DFT results

r2SCAN+U gives silver manganese oxide (Ag4Mn3O8) in No. 166 a volume of 12.0 Å³ per atom.
strained cells' levels (r2SCAN, without spin-orbit coupling) predicts that mercury tungsten oxide (Hg3WO4) in No. 15 (temperature: 600, bands: hse06, carriers: holes, doping: 19) has a holes' deformation potential of 3.2 eV.
r2SCAN+U+rVV10 gives Mg3NiO4 in Pm-3m a density of 4.41 g/cm³ and an energy above competing phases of -5 meV/atom.
a thermal average over PBEsol's bands (fitted to HSE06's) gives BN in No. 136 (carriers: holes) a holes' conductivity mass on HSE06's bands of 0.846 mₑ.
HSE06 gives SrZnGaSi5As2 in P3m1 a calculated band gap of 0.00 eV.
r2SCANh gives cadmium hafnium nitride (CdHfN2) in No. 166 a magnetic moment of 0.00 μB per atom.
HSE06 gives ilmenite KSbO3 (temperature: 300) a lattice thermal conductivity along c at 300 K by the Boltzmann equation in HSE06 of 2.38 W/(m K).
HSE06 gives GaO2H in No. 31 a least vertical distance from the electrons' band to the next, near its edge, in HSE06, up to 5 eV of 3.32 eV.
HSE06 predicts that hafnium zirconium ruthenium telluride (HfZrRuTe) in No. 129 has a calculated band gap of 0.00 eV.
r2SCAN gives nickel zinc silicide (Ni3ZnSi2) in No. 191 a calculated band gap of 0.00 eV.
r2SCAN, from the optical spectrum predicts that the Li-Pt-Al compound LiPt2Al4 in No. 166 has a plasma energy of the free electrons of 7.58 eV.
r2SCAN predicts that ordered Sc0.25Al0.75N in No. 156 has a shear modulus of 114 GPa and a Young's modulus of 287 GPa.
r2SCAN gives the Sc-Nb-Ni compound Sc2Nb7Ni in No. 123 a volume of 18.1 Å³ per atom.
r2SCAN+rVV10 gives AgRb2AsSe4 in No. 70 a volume of 31.3 Å³ per atom.
r2SCAN gives NbZrCN in No. 186 a formation energy of -1.28 eV per atom.
r2SCAN+rVV10 gives potassium barium bismuth oxide (KBa3Bi4O12) in No. 111 a shear modulus of 61 GPa and a Young's modulus of 156 GPa.
r2SCAN predicts that copper tungsten nitride (CuW2N3) in No. 164 has a magnetic moment of 0.00 μB per atom.
r2SCAN gives lanthanum copper bismuth antimonide (La3Cu3BiSb3) in No. 161 a magnetic moment of 0.00 μB per atom.
r2SCAN predicts that CoNiSi4 in P4/mmm has a volume of 12.6 Å³ per atom.
r2SCAN gives potassium cobalt arsenide (KCoAs) in No. 129 a shear modulus of 9 GPa and a Young's modulus of 23 GPa.
r2SCAN predicts that a (01-13)-oriented surface of aluminum titanium nitride (Al3Ti4N7) in No. 156 has a surface energy of 1.74 J/m².
r2SCAN gives tantalum vanadium boride (Ta2VB2) in No. 127 a volume of 11.6 Å³ per atom.
r2SCAN gives Na2In2Bi2Sb5As in Pmn21 a bulk modulus of 23 GPa.
phonons alone in r2SCAN, at 300 K predicts that the Li-Ag compound LiAg3 in No. 194 (spin-orbit: if heavy) has a phonon-limited resistivity at 300 K in r2SCAN, with any correction for spin-orbit coupling of 4.31 μΩ cm and a mean free path of electrons at 300 K in r2SCAN, with any correction for spin-orbit coupling of 24.4 nm.
r2SCAN gives NbKO2F in No. 123 a largest atomic moment of 0.47 μB, a magnetisation of 0.00 T, a size of the spin polarisation at Fermi level of 0.00 % and a lead of parallel spins over the best other order of -28 meV per magnetic atom.
r2SCAN gives the Ca-Mg-Ag compound CaMgAg4 in No. 216 a phonon-limited resistivity at 300 K of 11.8 μΩ cm.
PBEsol predicts that the Rh-Ga compound RhGa5 in No. 140 has a logarithmic mean energy of the phonons that couple of 12.1 meV, a London penetration depth without defects of 57 nm, a coherence length without defects of 146 nm, a spread of the superconducting gap over the Fermi surface of 32 % and a product of λ and the phonons' mean square energy of 154 meV².
r2SCAN+rVV10 predicts that the CuPt-ordered GaAs0.5P0.5 (11-20) surface has an ionization energy of 5.32 eV.
GW (G0W0 from r2SCAN) predicts that Si6As8Se3 in No. 157 (start: r²SCAN) has a calculated band gap of 1.41 eV.
r2SCAN+rVV10 predicts that actinium scandium oxide (AcScO3) in No. 167 has a formation energy of -3.89 eV per atom.
Boltzmann equation in PET-OMat, on a structure that the potential relaxed and DFT didn't predicts that PbBiMnO4 in P21/c (temperature: 300) has a mean lattice thermal conductivity at 300 K by the Boltzmann equation in a learned potential of 1.00 W/(m K), a lattice thermal conductivity in its best direction at 300 K by the Boltzmann equation in a learned potential of 1.36 W/(m K), a lattice thermal conductivity in its worst direction at 300 K by the Boltzmann equation in a learned potential of 0.75 W/(m K), a ratio of the best direction's lattice thermal conductivity to the worst's at 300 K by the Boltzmann equation in a learned potential of 1.82, a mean lattice thermal conductivity with one isotope of each element at 300 K by the Boltzmann equation in a learned potential of 1.00 W/(m K) and a mean width of the phonons, as a share of their frequency, at 300 K by the Boltzmann equation in a learned potential of 4.57 %.
r2SCAN gives yttrium nickel beryllium boride (YNiBeB) in No. 63 a formation energy of -0.38 eV per atom.